Simulation summary

crystal; space group; theory; room-temperature resistivity [μΩ·cm]
NiAlGe; F4̄3m; r²SCAN; 7.4
CaAgGaAl₂; I4mm; GGA-PBEsol; 12.6